rev-vdW-DF2 gives the band of the bend of NH bonded to N and two Ru (the lower in wavenumber of 2 such; one mode per cell) at the reacting site after the step N2H4 → NHNH2* + H* (N2H4 dissociates at a bond to H) on bare Ru(0001) (1.0 nm² cell) (remark: not checked against measurements; the product may have lower forms) an infrared intensity (per cell, field normal to the surface) of 0.0 km/mol.